BaAu₄Ge₃ in #123 by DFT-r2SCAN => Vzz at the Ba nucleus -2.88 ×10²¹ V/m², EFG asymmetry (Ba) 0.00, modulus of the barium nuclear quadrupole coupling e²Qq/h 16.4 MHz, Ba NQR frequency ν_NQR (highest line) 8.22 MHz
CuSnSbS₄ in #74 by DFT-r2SCAN => real part of the relative permittivity at 633 nm 12, absorptive part ε2 of the complex permittivity for 633 nm light 3.5
Sc₂PtAu₆ in #12 by DFT-r2SCAN => bandgap calculated with spin–orbit coupling (SOC) 0.00 eV
Y₃Cu₂Ag in #123 by DFT-r2SCAN => shear modulus of elasticity 34.4 GPa, Young's modulus 89.4 GPa, Poisson ratio (ν) 0.30, mass density 6.38 g/cm^3, bulk modulus −V(∂P/∂V) 74.0 GPa, universal elastic anisotropy (AU) 0.01
K₂OsBr₆ in #12 by r2SCAN+rVV10 shifted to the HSE06 gap => computed absorption onset relative to the band gap 1.10 eV, photon energy at which the direct absorption coefficient reaches 10 μm⁻¹ 2.56 eV, α_dir(589 nm) 0.51 per μm, ideal solar conversion efficiency of a 0.5 micron thick PV cell without phonon-assisted absorption 12.0 %
PdPt₂B in #63 by DFT-r2SCAN => shear modulus of elasticity 50.8 GPa, Young's modulus 142 GPa, Poisson ratio (ν) 0.40, mass density 15.8 g/cm^3, bulk modulus −V(∂P/∂V) 227 GPa, universal elastic anisotropy (AU) 4.3
SrZrSiO5 in C2/c by DFT-r2SCAN => E(VB) − E(VB−1) 0.02 eV
ZrAuZn₂ in #216 by DFT-r2SCAN => Im ε_inter at ħω = 0.5 eV 1.4, Im ε_inter at ħω = 0.75 eV 4.1, Im ε_inter at ħω = 1 eV 14, Im ε_inter at ħω = 1.25 eV 20, Im ε_inter at ħω = 1.5 eV 25, Im ε_inter at ħω = 2 eV 18
Sr₂InBiN in #123 by r2SCAN+rVV10 => average partial charge on strontium by Bader partitioning 1.40 e, average partial charge on indium by Bader partitioning 0.45 e, average partial charge on bismuth by Bader partitioning -1.59 e, average partial charge on nitrogen by Bader partitioning -1.65 e
Rb₂Zr₃OF₁₂ in #166 by DFT-r2SCAN => effective mass of holes in the a–b plane 26 m0
EuHg₂ in #191 by DFT-r2SCAN => shear modulus of elasticity 16.8 GPa, Young's modulus 44.5 GPa, Poisson ratio (ν) 0.32, mass density 11.5 g/cm^3, bulk modulus −V(∂P/∂V) 36.6 GPa, universal elastic anisotropy (AU) 1.3
SrAg4As2 in R-3m by DFT-HSE06 => computed electronic band gap 0.00 eV
YZnAl₃ in #107 by DFT-r2SCAN => Y 4d projected DOS at the Fermi level (states/eV per Y atom) 0.53, Zn 3d projected DOS at the Fermi level (states/eV per Zn atom) 0.011, Al 3p projected DOS at the Fermi level (states/eV per Al atom) 0.17
Ti3W in Fm-3m by DFT-r2SCAN => shear modulus of elasticity 14.1 GPa, Young's modulus 41.1 GPa, Poisson ratio (ν) 0.46, mass density 8.23 g/cm^3, bulk modulus −V(∂P/∂V) 153 GPa, universal elastic anisotropy (AU) 1.9
C₁₈H₈S₆ in #14 by r2SCAN+rVV10 => hole eff. mass (19° from ab-plane normal) 4.1 m0, b-axis hole mass mh,b 6.0 m0, mh* (19° from a) 48 m0
SrPdSbO6 in P312 by DFT-r2SCAN => average spin moment per Pd atom including induced moments 1 μ_B
Ag₆Au₂Zn in #12 by DFT-r2SCAN => occupation n_4d per Ag atom 9.9, occupied Ag 4d band center relative to the Fermi level -4.74 eV, occupation n_5d per Au atom 9.8, occupied Au 5d band center relative to the Fermi level -4.59 eV, occupation n_3d per Zn atom 10, occupied Zn 3d band center relative to the Fermi level -7.78 eV
Cs₄Re₆S₁₃ in #15 by r2SCAN+rVV10 => mean Bader atomic volume of cesium 35.9 Å^3, mean Bader atomic volume of rhenium 13.4 Å^3, mean Bader atomic volume of sulfur 26.7 Å^3
La₂Au₃Ge₅ in #72 by DFT-r2SCAN => average partial charge on lanthanum by Bader partitioning 1.63 e, average partial charge on gold by Bader partitioning -0.93 e, average partial charge on germanium by Bader partitioning -0.09 e
Mg₂Ni₂RhO₆ in #12 by r2SCAN+U => shear modulus of elasticity 89.5 GPa, Young's modulus 225 GPa, Poisson ratio (ν) 0.25, mass density 5.51 g/cm^3, bulk modulus −V(∂P/∂V) 152 GPa, universal elastic anisotropy (AU) 0.09
TiRhAu₄ in #8 by DFT-r2SCAN => bandgap calculated with spin–orbit coupling (SOC) 0.00 eV
La8AuZn2 in C2/m by DFT-r2SCAN => lightness in the CIE L*a*b* color space 87, a* coordinate in CIELAB color space -2, CIE 1976 b* coordinate 2, chroma (C*ab) 3
MgPd9Sn2 in P4/mmm by DFT-r2SCAN => elastic stiffness C11 192 GPa, elastic stiffness C12 140 GPa, elastic stiffness C13 142 GPa, elastic stiffness C33 188 GPa, elastic stiffness C44 75.0 GPa, elastic stiffness C66 70.2 GPa
YTi₂Rh₃ in #123 by DFT-r2SCAN => Ti–Rh nearest-neighbor distance 2.58 Å, shortest Y–Y distance 3.09 Å